First-principles data

Ca segregated at the Σ3 (111)[1-10] symmetric tilt grain boundary in fcc Cu, most stable site, one solute atom per 0.66 nm²; r2SCAN; minimum Ca-Cu distance from the solute 2.65 Å; Bader charge of the Ca solute 1.20 e; volume of the Voronoi polyhedron around the Ca solute 13.4 Å^3
Ti(CH3)Cl3 adsorbed on Al-terminated γ-TiAl(110) precovered with 3.7 CH3CH(CH2)CH3 per nm², 1.37 nm² cell; optB88-vdW//rev-vdW-DF2 (remark: the same calculation in rev-vdW-DF2 missed its lab check on clean surfaces; the layer rearranges into a higher form than its reference, and a lower one may exist; may include a further rebuilding of the surface); adsorption energy (negative values indicate binding) -0.58 eV; adsorption energy difference from the bare surface (positive if weaker) 1.81 eV
amorphous In-Ga-Zn-O (In:Ga:Zn = 5:1:3), O atom (of a hydroxyl; neighbours Zn at 2.04 Å (which has 4 O), Zn at 2.04 Å (4 O), In at 2.26 Å (6 O); H at 0.978 Å; 0.98 Å from the defect) at interstitial H (charge -1; as a hydroxyl; nearest metals Zn at 2.6 Å, In at 2.6 Å, Ga at 2.6 Å, Zn at 2.6 Å and Ga at 2.7 Å); r2SCAN (remark: such values missed their lab check; a learned potential made the glass; it may ionize in a larger cell; metals trap two of the electrons, and in HSE06 such forms are almost never as stable as charge +1; includes a lasting rearrangement of the glass); ¹⁷O C_Q -5.56 MHz; electric field gradient asymmetry parameter 0.50
amorphous In-Ga-Zn-O (In:Ga:Zn = 3:1:1), O atom (bonded to 3 In and 1 Zn; 2.71 Å from the defect) at an O vacancy holding one H (charge -1; as H on metal; the missing O was bonded to 2 In, 1 Ga and 1 Zn; nearest metals Zn at 2.0 Å, Ga at 2.1 Å, In at 2.3 Å, In at 2.5 Å and In at 3.2 Å); LAK on r2SCAN geometries (remark: such values missed their lab check; a learned potential made the glass; it may ionize in a larger cell; metals trap two of the electrons, and in HSE06 such forms are almost never as stable as charge +1); ¹⁷O C_Q 2.90 MHz